Computed values

Q: What does transition-state theory on rev-vdW-DF2//r2SCAN+rVV10 (no better than guessing on published processes) give for the initial uptake of bis(2,4-dimethylpentadienyl)ruthenium after the inhibitor acetic acid (100 Pa; a full layer wherever it stays) on bare Ru(0001) surface versus an amorphous Si3N4 surface with 4.3 NH2 per nm² and 4.3 NH per nm² (precursor partial pressure 10 Pa) (remark: this method missed its lab check on sticking probabilities; first steps on ideal surfaces, not a film's selectivity; one patch of a glass that a learned potential made; the slab has a lower form; this approach missed its lab check on selectivity; uptake on Ru(0001) is rough; uptake on Si3N4 is rough)?
A: The log10 of the uptake rate on Ru(0001) over that on Si3N4 (150 °C) is -14.8, the log10 of the uptake rate on Ru(0001) over that on Si3N4 (250 °C) is -12.1 and the log10 of the uptake rate on Ru(0001) over that on Si3N4 (350 °C) is -10.2.